Simulation summary

| crystal | case | theory | remark | result |
|---|---|---|---|---|
| AlEt3 adsorbed on Si(110), with one H on each top Si atom | coverage 0.80 per nm², intact | r2SCAN+rVV10 | - | d_min(Al_ads···H_surf), nonbonded 2.27 Å |
| NH3 adsorbate on a bare β-Si3N4(0001) slab | coverage 0.67 per nm², intact | RPA+rSE@PBEsol//r2SCAN+rVV10 | not checked against measurements; the surface is metastable, as it has a lower form | Ead (negative values indicate attraction to the surface) -2.75 eV |
| fluorinated silicate glass (SiOF) containing 7 at.% F (Si36F8O68 cell) | reaction Si-F + NH3 → Si-NH2 + HF of one molecule with one Si-F bond, at one 1.58 Å bond picked for a low product, with the attacked Si bonded to 1 F and 3 O, and the leaving F to 1 Si | PBE0-D3(BJ) on r2SCAN+rVV10 geometries | the glass is a bond-switching model | theoretical E_LUMO − E_HOMO at Γ for the starting cell without the molecule 8.41 eV; theoretical reactant-state energy gap of the cell at the Gamma point (molecule alongside) 7.91 eV; theoretical Γ-point band gap of the cell at the transition state 7.90 eV; theoretical band gap Eg of the simulation cell (Γ point, product) 6.88 eV |
| non-crystalline Si4O5N2 | one Xe atom, at one cell's bottleneck, in a ring of 9 Si, 2 N and 7 O atoms, centred 1.84 Å from the nearest atom of the undisturbed glass, closest contact Xe to O 2.61 Å | transition-state theory on r2SCAN+rVV10 | not checked against measurements; a learned potential made the glass; uncertain by an order of magnitude or more; a real film may be far more permeable | log10 of that cell's dilute-gas permeability in mol/(m s Pa) at 25 °C -99.4; log10 of that cell's dilute-gas permeability in mol/(m s Pa) at 200 °C -68.1; log10 of that cell's dilute-gas permeability in mol/(m s Pa) at 400 °C -52.3; log10 of that cell's dilute-gas permeability in mol/(m s Pa) at 900 °C -36.2 |